DFT results

DFT (PBE) predicts that L11 CuNi (remark: doubtful) has a density of states within about 0.2 eV of the Fermi energy of 0.840 states/eV per atom and a degree of spin polarisation around EF of -27.19 %.
DFT (PBE) gives fluorite-type LaH2 a density of states within about 0.2 eV of the Fermi energy of 0.327 states/eV per atom, an average band velocity magnitude at EF of 4.978 10⁵ m/s, a G_Hill of 33.61 GPa, an E_VRH of 85.52 GPa, an elastic tensor component C11 of 89.52 GPa and an elastic tensor component C12 of 49.13 GPa.
DFT (PBE) gives monoclinic Re3SSe4Te (Cm) a density of states within about 0.2 eV of the Fermi energy of 0.408 states/eV per atom.
DFT (PBEsol) gives orthorhombic NiCo2Si6 (Immm) a density of states within about 0.2 eV of the Fermi energy of 0.215 states/eV per atom.
PBE+D3(BJ) gives tetragonal InAuK2I6 (P4/mmm) (remark: doubtful) a density of states within about 0.2 eV of the Fermi energy of 0.112 states/eV per atom.
DFT (PBE) predicts that NbMoO5 (Amm2) (at 8 GPa) has a density of states within about 0.2 eV of the Fermi energy of 0.259 states/eV per atom, a degree of spin polarisation around EF of 14.11 % and a largest local magnetic moment (spin contribution) of 0.295 μ_B.
WC predicts that tetragonal MgPd (P4/mmm) has a density of states within about 0.2 eV of the Fermi energy of 0.312 states/eV per atom and an energy relative to the CsCl-type phase of -5.18 meV per atom.
DFT (PBE) predicts that monoclinic ordered NiSi0.25Ge0.75 (Pm) (+3.6% shear strain between [001] and [100]) has a density of states within about 0.2 eV of the Fermi energy of 0.286 states/eV per atom.
PW91 predicts that rutile-type WO2 has a density of states within about 0.2 eV of the Fermi energy of 0.269 states/eV per atom.
DFT (PBE) gives Au3Cd2 (P-3m1) a density of states within about 0.2 eV of the Fermi energy of 0.310 states/eV per atom.
DFT (PBEsol) predicts that cubic SnRuBa2O6 (Fm-3m) has a density of states within about 0.2 eV of the Fermi energy of 0.455 states/eV per atom, a degree of spin polarisation around EF of -88.58 % and a largest local magnetic moment (spin contribution) of 1.443 μ_B.
RPBE predicts that orthorhombic TaTiSiGe (Pmm2) has a density of states within about 0.2 eV of the Fermi energy of 0.488 states/eV per atom.